Simulation summary

| Crystal | Space group | Case | Theory | Remark | Result |
|---|---|---|---|---|---|
| anatase (titanium(IV) oxide) | - | nitrogen at the oxygen position (N_O), charge 0, spin 1/2, about C2v symmetry, nucleus: O with 3 Ti at 1.93 to 1.99 Å, 2.75 Å from the atom with the most spin, mean of 4 alike | r2SCAN on HSE06 geometries | this charge is never the stable one | ¹⁷O quadrupole coupling constant -0.80 MHz; spin density integrated over the atom's Voronoi cell 0.039 electrons |
| α-aluminum(III) oxide | - | aluminum vacancy defect (v_Al), charge +1, spin 1, about C1 symmetry, nucleus: O with 1 O at 1.48 Å and 2 Al at 1.99 to 2.10 Å, 2.7 Å from the atom with the most spin | r2SCAN on HSE06 geometries | the state is in doubt | ¹⁷O quadrupole coupling constant -20.4 MHz; spin density integrated over the atom's Voronoi cell 0.063 electrons |
| ferroelectric orthorhombic hafnium(IV) oxide | - | interstitial hydrogen (H_i), charge 0, spin 1/2, about C1 symmetry, nucleus: O with 1 H at 1.05 Å and 3 Hf at 2.12 to 2.32 Å, 1.05 Å from the atom with the most spin | r2SCAN on HSE06 geometries | this charge is never the stable one; the electron may be partly the host's own | ¹⁷O quadrupole coupling constant -5.45 MHz; spin density integrated over the atom's Voronoi cell 0.106 electrons |
| magnesium monoxide (MgO) | - | magnesium divacancy (v_Mg–v_Mg), charge -2, spin 1, about D2h symmetry, nucleus: O with 4 Mg at 2.04 to 2.11 Å, with the most spin, mean of 2 alike | r2SCAN on HSE06 geometries | - | ¹⁷O quadrupole coupling constant -13.6 MHz; spin density integrated over the atom's Voronoi cell 0.730 electrons |
| low quartz (silicon(IV) oxide) | - | zirconium–oxygen defect pair (Zr_Si–O_i), charge +2, spin 1, about C1 symmetry, nucleus: O with 1 O at 1.22 Å and 1 Si at 1.91 Å, 1.22 Å from the atom with the most spin | r2SCAN on HSE06 geometries | - | ¹⁷O quadrupole coupling constant -10.1 MHz; spin density integrated over the atom's Voronoi cell 0.702 electrons |
| monoclinic gallium sesquioxide | - | nitrogen–nitrogen defect pair (N_O–N_O), charge -1, spin 1/2, on the O site with 3 Ga at a mean 1.87 Å and the O site with 3 Ga at a mean 1.87 Å, about C2h symmetry, nucleus: O with 3 Ga at 1.86 to 1.94 Å, 3.07 Å from the atom with the most spin, mean of 4 alike | r2SCAN on HSE06 geometries | this charge is never the stable one | ¹⁷O quadrupole coupling constant 5.09 MHz; spin density integrated over the atom's Voronoi cell 0.006 electrons |
| zinc monoxide (ZnO) | - | nitrogen–vacancy defect pair (N_O–v_Zn), charge -2, spin 1/2, about Cs symmetry, nucleus: O with 3 Zn at 1.88 Å, 3.64 Å from the atom with the most spin | r2SCAN on HSE06 geometries | - | ¹⁷O quadrupole coupling constant 4.23 MHz; spin density integrated over the atom's Voronoi cell 0.005 electrons |
| indium gallium zinc oxide (InGaZnO4) | P2/m | tungsten–vacancy defect pair (W_In–v_In), Ga and Zn ordered in rows, charge +2, spin 1, on the In site with 6 O at a mean 2.19 Å and the In site with 6 O at a mean 2.19 Å, about C2 symmetry, nucleus: O with 2 Ga at 1.87 to 2.20 Å and 2 Zn at 1.97 Å, 2.94 Å from the atom with the most spin, mean of 2 alike | DFT-HSE06 | the sign means little, as η is near 1 | ¹⁷O quadrupole coupling constant 2.52 MHz; electric field gradient asymmetry parameter 0.99 |
| hafnium(IV) silicate (HfSiO4) | I41/amd | vacancy–hydrogen defect pair (v_O–H_i), charge 0, spin 1/2, about Cs symmetry, nucleus: O with 1 Si at 1.62 Å and 2 Hf at 2.10 to 2.24 Å, 4.41 Å from the atom with the most spin, mean of 2 alike | r2SCAN on HSE06 geometries | this charge is never the stable one | ¹⁷O quadrupole coupling constant 2.39 MHz; spin density integrated over the atom's Voronoi cell 0.017 electrons |
| monoclinic zirconium(IV) oxide | - | oxygen–zirconium divacancy (v_O–v_Zr), charge -1, spin 1/2, on the O site with 3 Zr at a mean 2.09 Å, about C1 symmetry, nucleus: O with 2 Zr at 1.93 to 2.00 Å, 2.82 Å from the atom with the most spin | r2SCAN on HSE06 geometries | this charge is never the stable one | ¹⁷O quadrupole coupling constant 1.12 MHz; spin density integrated over the atom's Voronoi cell 0.038 electrons |
| bixbyite diindium trioxide | Ia-3 | sulfur at the oxygen position (S_O), charge +1, spin 1/2, about C1 symmetry, nucleus: O with 4 In at 2.23 to 2.34 Å and 1 S at 2.38 Å, 2.38 Å from the atom with the most spin | r2SCAN on HSE06 geometries | this charge is never the stable one | ¹⁷O quadrupole coupling constant -5.19 MHz; spin density integrated over the atom's Voronoi cell 0.378 electrons |
| tetragonal strontium titanium trioxide | I4/mcm | magnesium at the titanium position (Mg_Ti), charge -1, spin 1/2, about C1 symmetry, nucleus: O with 2 Ti at 1.90 to 2.06 Å and 4 Sr at 2.75 to 2.79 Å, 5.18 Å from the atom with the most spin | PBEsol on HSE06 geometries | this charge is never the stable one; some of the distortion may be the host's own; the sign means little, as η is near 1 | ¹⁷O quadrupole coupling constant -1.37 MHz |
| C-type yttrium sesquioxide | - | nitrogen at the oxygen position (N_O), charge 0, spin 1/2, about C1 symmetry, nucleus: O with 4 Y at 2.25 to 2.34 Å, 2.95 Å from the atom with the most spin | r2SCAN on HSE06 geometries | - | ¹⁷O quadrupole coupling constant -0.66 MHz; spin density integrated over the atom's Voronoi cell 0.019 electrons |
| ordered Hf0.5Zr0.5O2 | Pc | nitrogen at the oxygen position (N_O), polar orthorhombic phase, Hf and Zr in alternate (001) planes, charge 0, spin 1/2, on the O site with 2 Hf and 1 Zr at a mean 2.11 Å, about C1 symmetry, nucleus: O with 2 Zr at 2.13 to 2.26 Å and 2 Hf at 2.14 to 2.24 Å, 2.78 Å from the atom with the most spin | r2SCAN on HSE06 geometries | this charge is never the stable one | ¹⁷O quadrupole coupling constant -1.61 MHz; spin density integrated over the atom's Voronoi cell 0.028 electrons |
| rutile germanium(IV) oxide | - | fluorine–vacancy defect pair (F_O–v_Ge), charge -2, spin 1/2, about Cs symmetry, nucleus: O with 2 Ge at 1.91 Å, with the most spin | r2SCAN on HSE06 geometries | - | ¹⁷O quadrupole coupling constant -11.0 MHz; spin density integrated over the atom's Voronoi cell 0.779 electrons |
| sinoite (disilicon dinitride oxide) | - | nitrogen–silicon divacancy (v_N–v_Si), charge +1, spin 1, about C1 symmetry, nucleus: O with 2 Si at 1.61 to 1.65 Å, 6.53 Å from the atom with the most spin | r2SCAN on HSE06 geometries | - | ¹⁷O quadrupole coupling constant -5.48 MHz; spin density integrated over the atom's Voronoi cell 0.020 electrons |